DFT results

Within r²SCAN, Zr3NbGa2 [P-3m1] is found to have a computed bandgap energy of 0.00 eV.
Within r²SCAN, YSF [P63/mmc] is found to have a computed bandgap energy of 2.97 eV.